- m-HfO2(001) on a-SiO2, Hf atom (bonded to 5 O at 1.95 to 2.12 Å; 2.1 Å from the defect's centre; 1.7 Å into the monoclinic HfO2 from the interface) at an O vacancy (charge +2; 0.8 Å into the monoclinic HfO2 from the interface) in a stack: PBEsol ΔSCF on HSE06 geometries (remark: atoms' shifts narrowly missed their lab check; one small model of the interface; the frozen core made Hf's shifts 21% too large in test molecules; not converged with the cell's size) XPS binding-energy shift of Hf 4f from the same atom's defect-free value 1.36 eV, Hf 4f chemical shift due to initial-state effects, relative to the same atom in the defect-free system 1.45 eV
- amorphous HfO2 on monolayer WSe2, Hf atom (bonded to 7 O at 2.02 to 2.29 Å; 2.1 Å from the defect's centre; 2.3 Å into the amorphous HfO2 from the interface) at an O dangling bond (backed by one Hf) (charge +1; 0.3 Å into the amorphous HfO2 from the interface) in a stack: r2SCAN ΔSCF on HSE06+D3(BJ) geometries (remark: atoms' shifts narrowly missed their lab check; one small model of the interface; includes a wider rearrangement of the stack; atoms move off their sites; the frozen core made Hf's shifts 21% too large in test molecules) XPS binding-energy shift of Hf 4f from the same atom's defect-free value 0.76 eV
- Si(001)/nitrided SiO2/HfO2 stack, Hf atom (bonded to 6 O at 1.93 to 2.24 Å; 1.3 Å into the amorphous HfO2 from the SiO2/HfO2 interface nearest the channel's lower face) in a stack: HSE06 ΔSCF (remark: atoms' shifts narrowly missed their lab check; one small model of the interface; a final state kept from drawing electrons into an empty level; the frozen core made Hf's shifts 21% too large in test molecules) core-level shift (CLS) of Hf 4f from its mean binding energy at interior sites of the amorphous HfO2 0.03 eV
- amorphous Hf0.5Zr0.5O2 on amorphous SiO2, Hf atom (bonded to 6 O at 2.02 to 2.22 Å and 1 H at 2.20 Å; bonded to the added H; 3.4 Å into the amorphous Hf0.5Zr0.5O2 from the interface) at interstitial H (charge -2; spin moment 1 μB; 4.5 Å into the amorphous Hf0.5Zr0.5O2 from the interface) in a stack: PBEsol ΔSCF on HSE06 geometries (remark: atoms' shifts narrowly missed their lab check; one small model of the interface; the mean of any spin-split line; includes a wider rearrangement of the stack; includes a move of the unpaired electrons, which photoemission may not show; the frozen core made Hf's shifts 21% too large in test molecules) Hf 4f core-electron binding energy shift (ΔCEBE), zeroed at the interior average of the amorphous Hf0.5Zr0.5O2 film without the defect -1.02 eV